DFT results

Formula & Symmetry & System & Method & Bulk modulus [GPa] \\
\hline
IrPd & I4₁/amd & - & GGA-PBEsol & 298 \\
Ti₂Co₅NiAl₄ & I4/mmm & - & GGA-PBEsol & 191 \\
barium titanium selenide (BaTiSe₃) & P3m1 & - & SevenNet-l3i5 (machine-learned potential) & 48 \\
Ta2NbC3 & Cmmm & - & PET-OMat-S (machine-learned potential) & 307 \\
lithium tetrachlorogallate (LiGaCl₄) & I-4 & - & WC & 6 \\
CaScSb₂ & I4/mmm & - & PET-OMAD-S (machine-learned potential) & 40 \\
LaY₂O₄ & Cmcm & fixed LaSc₂O₄ cell & r²SCAN & 274 \\
CsKOsO₄ & I-4 & fixed CsRbOsO₄ cell & MACE-MPA-0 (machine-learned potential) & 15 \\
LuVPO & Pmma & - & SevenNet-l3i5 (machine-learned potential) & 110 \\
Pd₆HfGe₄ & P-6m2 & - & PET-OMat-S (machine-learned potential) & 147 \\
HfAuGa & P-62m & fixed HfRhGa cell & r²SCAN & 209 \\
Ag2PtCu4Al3 & P3m1 & - & MACE-MPA-0 (machine-learned potential) & 97 \\